Task: estimate the r2SCAN+rVV10 shifted to the HSE06 gap result for Cs4BrClF2 in P2/m.
Answer: index of refraction for b-polarized light (589 nm) 1.62, RI at 589 nm (along a) 1.62 and refractive index along c* at a wavelength of 589 nm 1.64

Task: estimate the r2SCAN shifted to the HSE06 gap result for AgTeO4 in C2/c.
Answer: index of refraction for 589 nm light polarized perpendicular to the bc-plane 4.90, index of refraction for b-polarized light (589 nm) 2.35 and refractive index along the c axis at 589 nm 4.94

Task: estimate the r2SCAN+rVV10 shifted to the HSE06 gap result for AlTe in P6_3/mmc.
Answer: refractive index perpendicular to the c axis at 589 nm 3.10 and refractive index along the c axis at 589 nm 2.89

Q: What does r2SCAN+rVV10 shifted to the HSE06 gap give for AuSBr in P2_1/c?
A: The 589 nm refractive index along an indicatrix axis inclined at 32° to a is 3.38, the index of refraction for b-polarized light (589 nm) is 4.29 and the refractive index at 15° from [001] at a wavelength of 589 nm is 4.96.